At the r2SCAN+D3(BJ) level, TaWAs2Cl2 (No. 187) (pressure: 4 GPa) shows a near-Fermi-level density of states (DOS, window half-width ≈ 0.2 eV) of 0.483 states/eV per atom.

At the LDA level, Si4CSn3 (No. 6) (pressure: 1 GPa) (remark: doubtful: the k-mesh, or the interpolation on it, may be too coarse) shows a near-Fermi-level density of states (DOS, window half-width ≈ 0.2 eV) of 0.212 states/eV per atom.

At the LAK level, HfTi2IrSi4 (No. 6) ((001) plane strained biaxially by -1.5%) shows a near-Fermi-level density of states (DOS, window half-width ≈ 0.2 eV) of 0.443 states/eV per atom.

At the rSCAN level, face-centered cubic nickel shows a near-Fermi-level density of states (DOS, window half-width ≈ 0.2 eV) of 1.398 states/eV per atom, a ⟨v_F⟩ of 3.290 10⁵ m/s, a spin polarization near E_F of -79.78 % and a largest local spin magnetic moment μ_spin of 0.737 Bohr magnetons. In experiments on Ni (Fm-3m), the ordered moment is 0.6 μB (fcc, for Ni, 0 K, neutron diffraction).